Simulation summary

| formula | theory | remark | result |
|---|---|---|---|
| the reaction Co(C2H5)Cl* + H* → CoCl* + C2H6* on Co(0001) | rev-vdW-DF2 | the saddle is only one stage's, and another may be higher; DFT didn't follow the whole path | length of the breaking Co-C bond in the transition state 2.03 Å; carbon-hydrogen distance in the activated complex (bond being formed) 1.63 Å; imaginary frequency of the transition state (magnitude, rigid slab) 540 cm^-1; net atomic Bader charges summed over the adsorbate in the transition state -0.30 e; ZPE(TS) − ZPE(reactant state) 0.00 eV |
| reaction Co(CH3C(CH2)CH3)Cl* → CoCl* + CH3C(CH2)CH3* on Al/Co-terminated CoAl(110) | rev-vdW-DF2 | the saddle has no imaginary mode on a rigid slab; the program warned about an electronic state | length of the breaking Co-C bond in the transition state 2.86 Å; net atomic Bader charges summed over the adsorbate in the transition state -1.24 e; ZPE(TS) − ZPE(reactant state) -0.04 eV |
| Co(CH2CHCH2)* dissociation to Co* + CH2CHCH2* over Si-terminated CoSi2(111) | rev-vdW-DF2 | - | length of the breaking Co-C bond in the transition state 2.85 Å; imaginary frequency of the transition state (magnitude, rigid slab) 46 cm^-1; net atomic Bader charges summed over the adsorbate in the transition state -0.66 e; ZPE(TS) − ZPE(reactant state) -0.04 eV |